compound  symmetry  case  method  remark  result
RhH(PF3)4* -> Rh(PF3)4* + H* on RhSi(011) with the MnP structure, Si-terminated, in the b < a < c setting  -  -  RPBE//rev-vdW-DF2  -  energy of the transition state relative to the gas-phase reactant 1.15 eV
O site occupied by F in a stack of amorphous SiO2 between two Ru(0001) contacts with an extra 1.1 O per nm²  -  2.4 Å from the electrode's outer plane at interface 1, at a site bonded to 1 Ru + 1 Si, 10.5×10¹³ per cm²  HSE06  one site in one model; run without spin  number of Bader electrons that the electrode gains from the defect 0.48; Bader charge of the F atom -0.88 e
amorphous SiO2 with 4.1 OH per nm²  -  reaction O-H* + Hf(NMe2)4 → O-Hf(NMe2)3* + HNMe2 (Hf(NMe2)4 = tetrakis(dimethylamido)hafnium) at a full inhibitor layer of bis(dimethylamino)dimethylsilane (bound by SiMe2(NMe2)2 + H* → SiC4H12N* + C2H7N; 2.1 per nm²), 1.45 nm² cell, gas at 10 Pa  transition-state theory on rev-vdW-DF2//r²SCAN+rVV10  not checked against measurements; one patch of a glass that a learned potential made; the slab has a lower form; with estimated vibrations  log10 of the net rate per site in s⁻¹, ignoring competing reactions (150 °C) -4.7; log10 of the net rate per site in s⁻¹, ignoring competing reactions (250 °C) -4.6; log10 of the net rate per site in s⁻¹, ignoring competing reactions (350 °C) -4.5
the reaction cyclo[C(C(CH2)(CH3))CHCHC(CH2)CHCH]* + O* → cyclo[C(C(CH)(CH3))CHCHC(CH2)CHCH]* + OH* on Ru(0001)  -  -  RPBE//rev-vdW-DF2  -  activation barrier from the separately adsorbed reactants 1.50 eV
wurtzite AlN with Ca on 16.7% of the cation sites and V on 8.33% of the cation sites  -  stress-free, one quasi-random Al36Ca8V4N48 cell, single domain  r²SCAN+rVV10  not checked against measurements  piezoelectric constant e33 1.47 C/m²; piezoelectric constant e31 -0.47 C/m²; piezoelectric constant e15 -0.38 C/m²; piezoelectric constant e31,f of a clamped film -1.10 C/m²
dissociative electron ionisation of an isolated CF3NO molecule giving neutral CF2NO, F⁺ and 2 outgoing electrons  -  parent molecule: trifluoronitrosomethane  r²SCAN-D4//ωB97X-D3(BJ)  -  thermochemical threshold energy at 0 K 21.49 eV
clean Si(001)-2×1, with its top layer of P  -  neutral As atom on Si's site, 2.36 nm² cell  rev-vdW-DF2//r²SCAN+rVV10  r2SCAN+rVV10 missed its lab check  segregation energy from the ninth atomic layer to the second atomic layer (negative if favourable) -0.04 eV; segregation energy from the ninth atomic layer to the third atomic layer (between the dimer rows) (negative if favourable) 0.05 eV; segregation energy from the ninth atomic layer to the third atomic layer (under a dimer row) (negative if favourable) -0.12 eV; segregation energy from the ninth atomic layer to the fourth atomic layer (between the dimer rows) (negative if favourable) 0.06 eV; segregation energy from the ninth atomic layer to the fourth atomic layer (under a dimer row) (negative if favourable) -0.03 eV; segregation energy from the ninth atomic layer to the sixth atomic layer (negative if favourable) 0.01 eV
one antimony atom incorporated on the aluminum sublattice in the outermost plane of the aluminum-terminated (110) face of Al3Ta  -  -  rev-vdW-DF2  this method missed its lab check on pure metals  substitution energy (Sb taken from gaseous SbH3 minus 3/2 H2, Al returned to solid Al) -1.78 eV; segregation energy (from the like site 5.3 Å deep, negative if this site is favored) -1.74 eV
sapphire (Al2O3)  -  H_i–Cl_O pair, charge 0, C1 symmetry, local vibrational mode: the 3rd highest of 3, a bend or wag of H across its bonds to Al and Al  RPBE at r²SCAN's lattice  -  harmonic wavenumber (80-site cell, one k-point) 1284 cm-1
wurtzite GaN  P63mc  Gd on Ga's site, neutral, 1e20 defects/cm³, averaged over directions  r²SCAN + T-matrix and Boltzmann transport  this method missed its lab check  lattice thermal conductivity at 300 K (free paths limited by boundaries to 20 nm) 16.7 W/(m K); lattice thermal conductivity at 300 K (free paths limited by boundaries to 100 nm) 36.0 W/(m K); lattice thermal conductivity at 300 K (free paths limited by boundaries to 1000 nm) 60.2 W/(m K)
amorphous Si3N4 film surface with NH2 and NH site densities of 4.3 and 4.3 nm⁻², respectively  -  full inhibitor layer of benzotriazole (bound by benzotriazole + NH2* → C6H4N3* + NH3), 1.16 nm² cell, 3.4 molecules per nm²  r²SCAN+rVV10  one patch of a glass that a learned potential made; the slab has a lower form  diameter of the widest opening once the most weakly held molecule is removed 3.7 Å; fraction of the surface covered by the molecules' van der Waals spheres 0.81; diameter of the widest opening 2.6 Å; mean height of the molecules' top atoms above the surface 5.2 Å
pair of neutral Sn and W atoms in vacuum  -  lowest electronic state found, the interaction energy over the bare nuclei's repulsion  scalar-relativistic r²SCAN  not checked against measurements; lacks spin-orbit coupling, which matters here  screening function (1.8 Å apart) 0.000273; screening function (2 Å apart) 7e-05; screening function (2.2 Å apart) -2.78e-05; screening function (2.4 Å apart) -8.46e-05
Ni3Ti-type Pd3Hf  -  r2SCAN structure  HSE06 + Boltzmann transport with a constant mean free path  the same calculation in r2SCAN missed its lab check; a component's sign depends on the scattering that is assumed  ordinary weak-field Hall coefficient at 295 K (negative if electron-like) (field along a) -3.02 ×10⁻¹⁰ m³/C; ordinary weak-field Hall coefficient at 295 K (negative if electron-like) (field along c) 15.7 ×10⁻¹⁰ m³/C; ordinary weak-field Hall coefficient at 295 K (negative if electron-like) (averaged over directions) 3.22 ×10⁻¹⁰ m³/C
dissociation step *BH2OH → *BH2 + *OH on the (110) facet of Mo  -  -  rev-vdW-DF2  not checked against measurements  reaction energy (each species adsorbed separately) -0.26 eV
a-InGaZnO4  -  O atom (neighbours Ga at 1.83 Å (which has 4 O), Zn at 1.95 Å (5 O), Zn at 1.98 Å (4 O)), defect-free, quenched sample 8, rearranged to a lower form, 1 eV broadening, energy scale calibrated to ZnO's measured peak  r²SCAN with a full core hole  such values missed their lab check; a learned potential made the glass  onset of the O K-edge absorption (where the cross-section reaches 0.25 Mb) 532.10 eV; centroid of the O K-edge absorption (over 528 to 548 eV) 538.62 eV; peak energy of the O K-edge absorption (1st of 4 peaks) 535.5 eV; peak energy of the O K-edge absorption (2nd of 4 peaks) 540.2 eV; peak energy of the O K-edge absorption (3rd of 4 peaks) 543.5 eV; peak energy of the O K-edge absorption (4th of 4 peaks) 547.0 eV
amorphous InZnO_x (In/Zn = 2/1)  -  O atom (bonded to 2 In and 2 Zn; 3.05 Å from the defect) at an O vacancy holding one H (charge +1; as H on metal; the missing O was bonded to 2 In and 2 Zn; nearest metals In at 2.1 Å, Zn at 2.2 Å, Zn at 2.6 Å, In at 2.6 Å and Zn at 3.3 Å)  LAK on r²SCAN geometries  such values missed their lab check; a learned potential made the glass  quadrupole coupling C_Q of ¹⁷O 2.48 MHz